Simulation summary

formula & theory & activation barrier from reactants adsorbed at infinite separation [eV] \\
\hline
Langmuir–Hinshelwood step cyclo[C(CCH$_{3}$)CHCH(O)CHCH](a) + O(a) → cyclo[C(CCH$_{2}$)CHCH(O)CHCH](a) + OH(a) over Ru(10-11) & RPBE//rev-vdW-DF2 & 1.51 \\